Calculations on interstitial Zn in wurtzite AlN (space group P63mc) (neutral) with PBEsol yield a distance from Zn to N (the nearest N) of 1.92 Å, a stretching force constant between Zn and N (the nearest N) of 10.3 eV/Å², a distance from Zn to Al (the nearest Al) of 2.23 Å, a stretching force constant between Zn and Al (the nearest Al) of 11.2 eV/Å², a distance from Zn to N (the 2nd to 3rd nearest N) of 2.32 Å and a stretching force constant between Zn and N (the 2nd to 3rd nearest N) of 0.8 eV/Å².